Calculated properties

| Crystal | Space group | Case | Theory | Remark | Smallest-magnitude principal value of the ⁶⁹Ga hyperfine tensor [MHz] | Intermediate-magnitude principal value of the ⁶⁹Ga hyperfine tensor [MHz] | ⁶⁹Ga principal hyperfine coupling constant (largest in magnitude) [MHz] |
|---|---|---|---|---|---|---|---|
| GaN | - | N$_{i}$-P$_{N}$ associate, charge 0, spin 1/2, about Cs symmetry, nucleus: Ga with 3 N at 1.92 to 1.93 Å and 1 P at 2.17 Å, 2.17 Å from the atom with the most spin | HSE06 | the isotropic part lacks core polarization | -56.4 | -57.4 | -68.8 |
| GaAs | - | O$_{As}$-B$_{Ga}$ associate, charge 0, spin 1/2, about C3v symmetry, nucleus: Ga with 4 As at 2.44 to 2.49 Å, 3.9 Å from the atom with the most spin, mean of 6 alike | HSE06 | this charge is never the stable one; the isotropic part lacks core polarization | 46.7 | 47.3 | 51.5 |
| zinc-blende GaP | F-43m | Ru on Ga's site, charge -1, spin 1, about C3v symmetry, nucleus: Ga with 4 P at 2.34 to 2.37 Å, 3.85 Å from the atom with the most spin, mean of 6 alike | HSE06 | the ground state is unsure; the isotropic part lacks core polarization | 62.8 | 63.7 | 71.1 |
| monoclinic Ga$_{2}$O$_{3}$ | - | Zr$_{Ga}$-Li$_{Ga}$ associate, charge 0, spin 1/2, on the Ga site with 4 O at a mean 1.84 Å and the Ga site with 6 O at a mean 2.00 Å, about C1 symmetry, nucleus: Ga with 4 O at 1.83 to 1.86 Å, 3.28 Å from the atom with the most spin | HSE06 | the isotropic part lacks core polarization | -15.3 | -16.8 | -17.0 |